Compound, System, Functional, Smallest-magnitude principal component of the ⁷Li HFC tensor [MHz], A(⁷Li) principal value (middle in magnitude) [MHz], A(⁷Li) principal value (largest in magnitude) [MHz]
Si-I, "Li_i-Au_Si pair, charge -1, spin 1/2, about C1 symmetry, nucleus: Li with 1 Au at 2.44 Å and 9 Si at 2.47 to 2.78 Å, part of the defect, 2.71 Å from the atom with the most spin", DFT-HSE06, -0.14, -1.24, -2.31